DFT results

r2SCAN+rVV10 run on initially bare amorphous Al2O3, after replacing 7.2 O per nm² by 2 F each, reaction O(surface) + F2(g) → 2 F(surface) + 1/2 O2(g), 1.11 nm² cell (remark: not checked against measurements; a rebuilt layer, which a real surface needn't reach; one patch of a glass that a learned potential made; the slab may be too thin) finished: avg. reaction energy, zero to current coverage = -5.17 eV
r2SCAN run on amorphous InGaZnO4 cooled from the melt at 270 K/ps, O atom (bonded to 1 In and 3 Zn; 2.82 Å from the defect) at interstitial H (charge -1; as H on metal; nearest metals Zn at 1.7 Å, In at 1.9 Å, Ga at 2.9 Å, In at 3.1 Å and Ga at 3.5 Å) (remark: such values missed their lab check; a learned potential made the glass; usually not the lowest form at this charge; includes a lasting rearrangement of the glass) finished: ¹⁷O NMR quadrupolar coupling parameter C_Q = -1.42 MHz, asymmetry parameter η of the electric field gradient tensor = 0.57
LAK + Boltzmann transport with a constant mean free path run on CaCd2 (Imma, no. 74), r2SCAN structure, axes a < b < c (remark: the same calculation in r2SCAN missed its lab check; a component's sign depends on the scattering that is assumed) finished: ordinary R_H at 295 K (H ∥ a, low-field limit, negative if electron-like) = 0.617 ×10⁻¹⁰ m³/C, ordinary low-field Hall coefficient R_H for B ∥ b at 295 K (negative for electrons) = -0.042 ×10⁻¹⁰ m³/C, low-field ordinary R_H (295 K, H ∥ c) = -0.201 ×10⁻¹⁰ m³/C, ordinary ⟨R_H⟩ (295 K, B → 0, orientation average) = 0.125 ×10⁻¹⁰ m³/C
rev-vdW-DF2 run on single W adatom on clean AlN(10-10) (remark: the same calculation in r2SCAN+rVV10 missed its lab check on metal adatoms) finished: adsorption energy relative to the free atom (negative = bound) = -3.748 eV
HSE06 ΔSCF on r2SCAN+rVV10 geometries run on low-cristobalite SiO2 (101) facet terminated by single silanols at 4.9/nm², surface O atom (bonded to Si, and to Hf of the adsorbate; 0.4 Å below the adsorbate-free surface's top heavy atom) beside the adsorbed product of the step Hf-O-H* + Zr(NMe2)4 → Hf-O-Zr(NMe2)3* + HNMe2 (earlier: HfCl4 binds at O-H and loses Cl as HCl, then H2O replaces the grafted group's Cl with OH, releasing HCl (three times)), coverage 0.61 per nm² (remark: its lab check passed, but had no case like this; the product may have lower forms) finished: O 1s binding energy (referenced to the vacuum level of the adsorbate-free surface, calibrated to one measured line) = 536.99 eV, XPS chemical shift of O 1s from the substrate component = -0.96 eV
rev-vdW-DF2 run on SiH2OC(CF3)(CHC(CF3)(O)) adsorbed on Cu(111) (remark: this method missed its lab check; some starts fell apart, so it may be short-lived) finished: formation energy w.r.t. H2O(g), CH4(g), SiH4(g), HF(g) and H2(g) = 8.55 eV
r2SCAN+rVV10 run on H2 on Ir(111) precovered with 0.25 ML O in fcc sites, (2×2) cell, coverage 0.98 per nm², reacted: split into 2 × H (on Ir), 1 H-H bond opened finished: non-local van der Waals contribution to the adsorption energy = -0.09 eV
LDA run on polar Pca2₁ phase of ZrO2 with 6.25 cat.% Ti, (001) film at 0% biaxial strain, one quasi-random Zr30Ti2O64 cell (remark: not checked against measurements) finished: a-axis length = 5.201 angstrom, unit-cell edge b = 4.995 angstrom, unit-cell dimension along the c axis = 5.014 angstrom
PBEsol run on osmium monosilicide (OsSi) (Pm-3m, no. 221), C interstitial (remark: not checked against measurements) finished: E_f − E_f,min for C sites, Os-rich limit bounded by zero native defect formation energy = 1.41 eV, E_f − E_f,min for C sites, Si-rich limit bounded by zero native defect formation energy = 1.11 eV, ΔE_f relative to the most stable C site (midpoint chemical potentials) = 0.26 eV
optB88-vdW//rev-vdW-DF2 run on decomposition of adsorbed CHCHCHC to adsorbed CHCHC and adsorbed CH on Ru(0001) with 11.8 preadsorbed O atoms per nm², 1.02 nm² cell (remark: not checked against measurements; the layer rearranges into a higher form than its reference, and a lower one may exist) finished: ΔE_r (each adsorbed species calculated separately) = 0.20 eV
harmonic transition-state theory on RPBE//rev-vdW-DF2 run on elementary step CHCHCCHC* + * → CHCCHC* + CH* on Co(0001) finished: 200 °C forward rate constant, log10(k/s⁻¹) = 0.9, 300 °C forward rate constant, log10(k/s⁻¹) = 3.1, 400 °C forward rate constant, log10(k/s⁻¹) = 4.7, log10 k_b (s⁻¹ per site, unit coverages) at 300 °C = 3.7
ωB97X-D3(BJ) run on intermediate of the gas-phase reaction Al(CH3CH(CH3)O)(CH3)2 + Si(NH2)(OSiH3)3 → Al(CH3)2(NH2) + Si(OSiH3)3(OCH(CH3)2), singlet, with both the old and the new bonds; second reactant: a molecular model of an amino group on oxide; surface modeled: silicon oxynitride finished: distance between the Si and O atoms that become bonded in the reaction = 1.75 angstrom, Si-O Mayer bond order (bond formed by the reaction) = 0.77
B2GP-PLYP-D3(BJ)//ωB97X-D3(BJ) run on electron-attachment-induced OH loss from gas-phase Pd(OH)2 giving Pd(OH)⁻ (remark: not checked against measurements) finished: thermochemical threshold at 0 K = 0.89 eV
r2SCAN run on GaN (P63mc) with Zn on 1.39% of the Ga sites (6.1×10²⁰ cm⁻³), periodic array of neutral dopants, at the undoped r2SCAN lattice (remark: not checked against measurements) finished: change in the Fermi level's distance below the VBM on including SOC (rigid bands of the undoped host holding as many holes) = 0.002 eV
rev-vdW-DF2 run on HMe-amd adsorbed on Al/Ir-terminated IrAl(110), HMe-amd: N,N'-dimethylacetamidine (remark: this method missed its lab check on binding energies) finished: Gibbs adsorption energy within the harmonic approximation at 200 °C and 10 Pa = -0.06 eV, Gibbs adsorption energy within the harmonic approximation at 300 °C and 10 Pa = 0.26 eV, Gibbs adsorption energy within the harmonic approximation at 400 °C and 10 Pa = 0.59 eV
transition-state theory with Eckart tunneling on r2SCAN-D4//ωB97X-D3(BJ) run on gas-phase reaction Ru(EtCp)(dmpd) + Si(OH)4 → Ru(OSi(OH)3)(dmpd) + EtCpH, second reactant: a molecular model of a silanol, in a model with no Si-H; surface modeled: silica; EtCpH: 1-ethylcyclopentadiene, dmpd: 2,4-dimethylpentadienyl (remark: not checked against measurements; part of the path wasn't followed, so the barrier may be higher) finished: log10 k at 100 °C (high-pressure limit, k in cm³ molecule⁻¹ s⁻¹) = -32.8, log10 k at 200 °C (high-pressure limit, k in cm³ molecule⁻¹ s⁻¹) = -28.7, log10 k at 300 °C (high-pressure limit, k in cm³ molecule⁻¹ s⁻¹) = -26.5, log10 k at 400 °C (high-pressure limit, k in cm³ molecule⁻¹ s⁻¹) = -24.9
rev-vdW-DF2 run on atomic F on the stepped Mo(321) surface, the most weakly bound atom of an adsorbed layer of 5.4 F atoms/nm² (3 per cell), with the others left on the surface, most stable site finished: greatest distance moved by a host atom under the combined influence of the cell's F atoms = 0.16 angstrom, elastic energy stored in the cell's host lattice by all its fluorine atoms = 0.37 eV
LAK on r2SCAN geometries run on amorphous In-Ga-Zn-O (In:Ga:Zn = 1:1:4), Zn atom (bonded to 4 O at 1.92 to 2.05 Å), defect-free, quenched sample 3 (remark: such values missed their lab check; a learned potential made the glass) finished: C_Q(⁶⁷Zn) = 16.0 MHz
PBEsol on r2SCAN geometries run on bare monoclinic HfO2(-111), one impact of a neutral 25 eV Ne atom, incident along the normal, aimed at a point 0.1 Å from the highest Hf atom, on a line that passes 1.69 Å from O at the top and 0.10 Å from Hf 0.9 Å below the top, slab at 0 K, at the moment of the greatest force on the projectile (remark: not checked against measurements; one trajectory, not a mean) finished: potential energy U, with U = 0 for the slab at rest and the projectile infinitely far away = 21.84 eV
HSE06 run on wurtzite cadmium sulfide, Sn replacing S (remark: this charge state isn't settled) finished: nearest-neighbor Sn-Cd distance (charge state 0) = 2.72 angstrom, magnitude of the Sn displacement from its lattice site for defect charge 0 = 0.05 angstrom, nearest-neighbor Sn-Cd distance (charge state -1) = 2.66 angstrom, magnitude of the Sn displacement from its lattice site for defect charge -1 = 0.07 angstrom
ωB97M-V/SMD//B3LYP-D4 with 12 explicit outer waters run on reaction [Bi(H2O)8]³⁺ + NH2OH ⇌ [Bi(NH2OH)(H2O)7]³⁺ + H2O in aqueous solution, ligand, in any protonation state: hydroxylamine (remark: this method missed its lab check; the method's mean absolute error on like measurements is 1.8 log units) finished: log10 of the complex formation constant at 25 °C = 5.4, standard free energy of reaction (ΔG°_r, 25 °C) = -30.7 kJ/mol
r2SCAN + dilute-defect thermodynamics run on iridium monosilicide (IrSi) (Pnma, no. 62), 0.2 at.% excess Ir (remark: this method missed its lab check on diffusion in compounds; the perfect crystal would probably distort at 0 K; a lower path may exist; the crystal distorts easily, so it may depend on the cell; may not be converged with the cell's size) finished: E_a^eff (V_Ir, a axis, 300 °C), formation + migration = 5.75 eV, E_a^eff (V_Si, a axis, 300 °C), formation + migration = 2.49 eV, total effective activation energy Q_a for diffusion parallel to the a axis by the Ir antisite/vacancy defect pair at 300 °C, sum of formation and migration terms = 2.10 eV, total effective activation energy Q_a for diffusion parallel to the a axis by the Si antisite/vacancy defect pair at 300 °C, sum of formation and migration terms = 11.27 eV, effective activation energy for divacancy-mediated diffusion along the a axis at 300 °C (formation + migration) = 5.15 eV, effective diffusion activation energy E_a at 300 °C, Ir self-interstitial mechanism, a direction, sum of formation and migration energies = 3.21 eV
B2GP-PLYP-D3(BJ)//ωB97X-D3(BJ) run on gas-phase EI fragmentation MnO2 + e⁻ → [MnO]⁺ + O + 2e⁻ (remark: not checked against measurements; spin-contaminated) finished: thermochemical threshold at 0 K = 12.63 eV
r2SCAN on r2SCAN+rVV10 geometries run on NH2/NH-terminated β-Si3N4(0001) with 6.0 NH2 nm⁻² and 6.0 NH nm⁻², N atom (in C4H15HfN4; bonded to 2 C and Hf; one of 2 alike) of the adsorbed product of the step N-Hf(NMe2)3* + N2H4 → N-Hf(NMe2)2(NHNH2)* + HNMe2 (earlier: Hf(NMe2)4 binds at N-H and loses NMe2 as HNMe2), coverage 0.67 per nm² (remark: the product may have lower forms) finished: ground-state partial charge on N from Bader analysis = -1.25 e, final-state Bader charge of N, including the core-hole charge = -1.18 e, gain in QTAIM electron population of the adsorbate due to the core hole (exaggerates the charge transfer) = 0.16, CLS_max − CLS_min for N 1s over like atoms (initial state) = 0.32 eV
HSE06 ΔSCF on r2SCAN+rVV10 geometries run on surface-hydroxylated anatase TiO2(001) (4.7 OH_t/nm²), Ti atom (in C9H21O6Ti; bonded to 3 O, and to 2 O of the surface) of the adsorbed product of the step O-Ti(OiPr)3* + O3 → O-Ti(OiPr)2(OCMe2-OOOH)* (earlier: Ti(OiPr)4 binds at O-H and loses OiPr as iPrOH), coverage 0.78 per nm² (remark: its lab check passed, but had no case like this; the real surface's full reconstruction is left out; the product may have lower forms; less sure for a transition metal in a compound) finished: XPS chemical shift of Ti 2p3/2 from the substrate component = -0.96 eV
r2SCAN run on titanium disilicide (TiSi2) (Fddd, no. 70), (100) surface plane, C54 structure, axes b < a < c, 16.5 Å slab, relaxed in the 1×1 cell, cut between atomic planes 0.62 Å apart, with Si outermost on both sides, for the outermost Si atom (remark: r2SCAN probably overstates the clean faces' magnetism) finished: vertical shift from the bulk lattice site (positive towards the vacuum) = -0.16 angstrom, in-plane shift Δr_∥ from the bulk lattice site = 0.74 angstrom, net Bader charge = -0.53 e, minimum Si-Si distance = 2.392 angstrom, magnetic moment on the atom = 0.01 Bohr magnetons
r2SCAN+rVV10 run on initially bare RuAl(110), after adsorbing 8.0 H per nm², reaction H(g) → H(surface), 1.00 nm² cell (remark: this method missed its lab check; r2SCAN+rVV10's magnetism here may be an artefact) finished: avg. reaction energy, zero to current coverage = -3.18 eV
r2SCAN+rVV10 with PBEsol's Born charges and ε∞ run on 8-formula-unit perovskite SrTiO3 cell containing 1 In and 1 Ta in place of Ti atoms, lowest arrangement found, stress-free, space group P1, pseudocubic axes a ≤ b ≤ c, single domain at 0 K and fixed strain (remark: this method missed its lab check; a very soft mode makes the permittivity uncertain along one axis; functionals give different space groups; the cell is polar, so this may be a frozen ferroelectric's response; omits the quantum motion that keeps real SrTiO3 non-polar) finished: ⟨ε_s⟩ = 173, ε_a(0) = 253, static ε_r along b = 207, static dielectric tensor component ε_cc = 60.2
LDA run on zinc blende AlN with Ca on 25% of the cation sites and Hf on 25% of the cation sites, stress-free, one quasi-random Al24Ca12Hf12N48 cell (remark: the same calculation in HSE06 missed its lab check) finished: theoretical band gap (counting any defect levels) = 1.37 eV
r2SCAN+rVV10 run on a free-standing (111) film of 5 cation layers cut from cubic P-43m ZrO2, with 4 H2O taken up on each face per 45 Å² cell (remark: not checked against measurements; the film left that phase as it relaxed, and what it became depends on the search; some molecules are loosely bound and turn easily; sensitive to the arrangement of H) finished: average bond length d_avg of O coordinated to 3 metal atoms at the surface with lower E_vac = 2.08 angstrom, mean Bader charge on O atoms coordinated by 3 cations on the lower-vacuum-level face = -1.29 e, average bond length d_avg of O coordinated to 4 metal atoms at the surface with lower E_vac = 2.25 angstrom, mean Bader charge on O atoms coordinated by 4 cations on the lower-vacuum-level face = -1.33 e, average bond length d of OH with 1 cation neighbor on the lower-vacuum-level side = 2.13 angstrom, average Bader charge of OH bonded to 1 cation on the surface with the lower vacuum level = -0.70 e
DD-PBE0 run on H interstitial in an amorphous In-Ga mixed oxide (In:Ga = 2:1 by moles of metal), 180-atom sample no. 4, Fermi level at the conduction band minimum, against ½H2 (remark: a learned potential made the glass; not checked against measurements; includes a lasting rearrangement of the glass) finished: formation energy at the energetically preferred site for a hydroxyl beside a pair of trapped electrons, net charge -1 = -0.11 eV
optB88-vdW//rev-vdW-DF2 run on reaction 49/6 NiAl(s) + Ni(tmeda)Cl2(g) → 11/6 Ni5Al3(s) + 2/3 AlCl3(s) + 2 AlN(s) + 2 C(s) + 4 CH4(g), tmeda: tetramethylethylenediamine (remark: this method missed its lab check, putting depositions too far uphill) finished: ΔE_elec of reaction = -8.83 eV, Δ_rG at 200 °C, p_i = 1 bar for every gas = -10.91 eV, Δ_rG at 300 °C, p_i = 1 bar for every gas = -11.26 eV, Δ_rG at 400 °C, p_i = 1 bar for every gas = -11.60 eV